Formula	Symmetry	Theory	Calculated absorption threshold measured from the band-gap energy [eV]	Absorption threshold for vertical transitions at α = 10 μm⁻¹ [eV]	Absorption coefficient at 589 nm from direct transitions [per μm]	Theoretical maximum power conversion efficiency of a 0.5 μm thick solar cell from direct absorption [%]
Rb2KAu3Bi2	R-3m	r2SCAN+rVV10 shifted to the HSE06 gap	0.32	1.93	34	22.4
Rb5TcO4F2	Amm2	r2SCAN shifted to the HSE06 gap	0.49	5.91	0.00	6.7
Ge2SeS	R3m	r2SCAN+rVV10 shifted to the HSE06 gap	1.10	2.42	1.6	6.8
SrCoAsO6	P312	r2SCAN+U shifted to the HSE06 gap	0.13	2.44	0.00	16.4